Calculated properties

| Compound | Symmetry | System | Method | Remark | Result | expt. |
|---|---|---|---|---|---|---|
| Cs3Bi (cesium bismuthide) | Fm-3m | - | SevenNet-0 (machine-learned potential) | - | ΔHf -0.26 eV per atom | - |
| zinc-blende cadmium telluride | - | - | GW (G₀W₀@PBE) | - | calculated band-gap energy 1.43 eV | band gap = 1.5 eV (bulk) |
| MgFeO2 | R-3m | +3% uniaxial strain along [1-100], other dimensions held | PBE | - | magnetic moment 1.00 μB/atom | - |
| La2O3 (lanthanum oxide) | P6/mmm | - | PBE | doubtful: it includes the strain energy of another functional's geometry | ΔHf -3.24 eV per atom | La2O3 (A-type, P-3m1): formation enthalpy = -1793.7 kJ/mol (298 K) |
| Zr3Ti4N7 | C2/m | uniaxial [001] strain of +1.6% | optB88-vdW | - | average DOS within approximately ±0.4 eV of the Fermi level 0.418 states/eV per atom | - |
| AgCu2Sb | F-43m | at a pressure of 2 GPa | PBEsol | - | softest optical mode frequency at q = 0 (negative if unstable) 71.10 cm-1 | - |
| tetragonal zirconia | - | at a pressure of 4 GPa | PBE | - | static εr 58.3 | ZrO2 (tetragonal, P42/nmc) at ambient pressure: static permittivity = 26 (ceramic, 298 K, at 100 kHz) |
| cubic gallium nitride | - | - | PBE0 | - | calculated band-gap energy 3.33 eV | band gap = 3.28 eV (zincblende, 0 K) |
| Ca2CeWS6 | P4/mmm | - | PBEsol | - | cell volume per atom 24.3 Å³ per atom | - |
| Sr2IrO2S2 | Imm2 | - | vdW-DF-C09 | - | ΔHf -1.74 eV per atom | - |
| In6GaSb7 | R3m | (0001) in-plane biaxial strain of +1.6%, no out-of-plane cell relaxation | PBE | - | mean nearest-neighbor separation 2.861 Å; shortest bond length from Ga to its first coordination sphere 2.718 Å; longest Ga bond length in the first coordination shell 2.838 Å | - |
| Cu2SnBi | P-6m2 | - | PBE | - | average DOS within approximately ±0.2 eV of the Fermi level 0.405 states/eV per atom; direction-averaged Drude plasma frequency 7.365 eV; in-plane Drude plasma frequency 7.766 eV; bare c-axis plasma frequency ωp,c 6.490 eV; orientation-averaged ρλ product 9.862 10⁻¹⁶ Ω m²; ρλ figure of merit for basal-plane transport 9.049 10⁻¹⁶ Ω m² | - |